r²SCAN run on CsBO(OH)2 in Cmm2 finished: ΔH_f = -1.84 eV atom⁻¹
r2SCAN+rVV10 run on Al2TeO6 in P42/mnm finished: ΔH_f = -2.45 eV atom⁻¹
r²SCAN run on LiCaOsH6 in I-4m2 finished: ΔH_f = -0.34 eV atom⁻¹
r²SCAN run on KHg2InO4 in C2/m finished: ΔH_f = -1.09 eV atom⁻¹
r2SCAN+rVV10 run on RhSCl in Pmmn finished: ΔH_f = -0.76 eV atom⁻¹
r²SCAN run on MnCo2B4 in Immm finished: ΔH_f = -0.28 eV atom⁻¹
r2SCAN+rVV10 run on ordered Rb0.5K0.5Cl in Fm-3m finished: ΔH_f = -2.26 eV atom⁻¹
r2SCAN+U run on Cs2CrCl6 in Fm-3m finished: ΔH_f = -1.67 eV atom⁻¹
r2SCAN+rVV10 run on Sc4AgC2I in P-6m2 finished: ΔH_f = -0.68 eV atom⁻¹
r²SCAN run on ZrPdGa in P-62m finished: ΔH_f = -0.79 eV atom⁻¹
r²SCAN run on YRuH3 in Cmcm finished: ΔH_f = -0.55 eV atom⁻¹
GGA-PBE run on Tl6SbI3 in Fm-3m finished: ΔH_f = -0.08 eV atom⁻¹
r²SCAN run on lead bromide in P2_1/m finished: ΔH_f = -1.07 eV atom⁻¹; vs experiment: PbBr2 (PbCl2 type, Pnma): formation enthalpy -66.2 kcal/mol, or -0.957 eV/atom (298 K)
r2SCAN+rVV10 run on SrAgSn in P6_3/mmc finished: ΔH_f = -0.52 eV atom⁻¹
r²SCAN run on PdPtBi2 in P-3m1 finished: ΔH_f = -0.29 eV atom⁻¹
r²SCAN run on Sc2HfSe4 in Cmmm finished: ΔH_f = -1.77 eV atom⁻¹
r2SCAN+rVV10 run on Tl4(IO3)I3 in Cm finished: ΔH_f = -0.62 eV atom⁻¹
r2SCAN+rVV10 run on AuBr2Cl in C2/m finished: ΔH_f = -0.23 eV atom⁻¹
r²SCAN run on copper nitride in Pm-3m finished: ΔH_f = 0.24 eV atom⁻¹; vs experiment: formation enthalpy 74.4 kJ/mol (D0_9, 298.15 K)
r2SCAN+rVV10 run on Ca2La4Ge2I7 in C2/m finished: ΔH_f = -1.56 eV atom⁻¹
r²SCAN run on La2S in R-3m finished: ΔH_f = -1.46 eV atom⁻¹
r2SCAN+D4 run on AcHO in R-3m finished: ΔH_f = -2.39 eV atom⁻¹
r²SCAN run on Tm3ScTe6 in Fdd2 finished: ΔH_f = -1.59 eV atom⁻¹
r2SCAN+rVV10 run on Ba2NF in R-3m finished: ΔH_f = -2.03 eV atom⁻¹